First-principles data

crystal	symmetry	method	result
Hf2Mo2C3	C2/m	r2SCAN	N(EF) with SOC 0.39 per eV per atom
ScMgPt2Ga4	Amm2	r2SCAN	bulk modulus B0 118 GPa
La2MgN2I2	I4/mmm, No. 139	r2SCAN+rVV10	principal component of the electric field gradient at the lanthanum site 8.33 ×10²¹ V/m²; La quadrupolar asymmetry parameter ηQ 0.00; La NQCC (absolute value) 41.5 MHz; highest pure quadrupole resonance frequency of lanthanum 8.89 MHz; principal component of the electric field gradient at the magnesium site 5.86 ×10²¹ V/m²; Mg quadrupolar asymmetry parameter ηQ 0.00
C8H8Cl2N2	P21/c	r2SCAN+SOC	SOC-induced valence-band spin splitting 0.00 meV; valence-band spin-splitting coefficient α 0.00 eV Å; SOC-induced conduction-band spin splitting 0.00 meV; coefficient α of the linear-in-k spin splitting in the conduction band 0.00 eV Å
RbMgPuBr6 (rubidium magnesium plutonium bromide)	P-31c, No. 163	r2SCAN+U	E_VBM − E_VBM(opposite spin) 1.12 eV; spin splitting between the conduction band edges 1.72 eV
filled skutterudite CaFe4P12	-	r2SCAN	principal component of the electric field gradient at the calcium site 0.00 ×10²¹ V/m²; principal component of the electric field gradient at the iron site 4.43 ×10²¹ V/m²; Fe quadrupolar asymmetry parameter ηQ 0.00; principal component of the electric field gradient at the phosphorus site -5.47 ×10²¹ V/m²; P quadrupolar asymmetry parameter ηQ 0.71
La2Co15Cu2 intermetallic	R-3m, No. 166	r2SCAN	occupation n_5d per La atom 2.6; centroid of the occupied La 5d PDOS (EF = 0) -2.82 eV; occupation n_4f per La atom 0.2; centroid of the occupied La 4f PDOS (EF = 0) -1.94 eV; occupation n_3d per Co atom 7.7; centroid of the occupied Co 3d PDOS (EF = 0) -2.78 eV
PaRu2Au intermetallic	P4/mmm, No. 123	r2SCAN	occupation n_5d per Au atom 9.4; centroid of the occupied Au 5d PDOS (EF = 0) -5.39 eV
Tl2MnU2Se6 (thallium manganese uranium selenide)	C2/m, No. 12	r2SCAN+rVV10	principal component of the electric field gradient at the thallium site -7.26 ×10²¹ V/m²; Tl quadrupolar asymmetry parameter ηQ 0.12; principal component of the electric field gradient at the manganese site -1.41 ×10²¹ V/m²; Mn quadrupolar asymmetry parameter ηQ 0.59; Mn NQCC (absolute value) 11.3 MHz; highest pure quadrupole resonance frequency of manganese 3.19 MHz
V2CoIr5 intermetallic	Pbam, No. 55	r2SCAN	calculated band gap in the presence of spin-orbit coupling 0.00 eV
Cs2IrF6 (cesium iridium fluoride)	P-3m1, No. 164	r2SCAN+SOC	magnetocrystalline anisotropy energy per unit volume -12.4 MJ/m³; magnetic anisotropy energy (MAE) -13 meV per magnetic atom
Cs2KAlCl6 (cesium potassium aluminum chloride)	Fm-3m, No. 225	r2SCAN+rVV10	V/N 29.2 Å^3/atom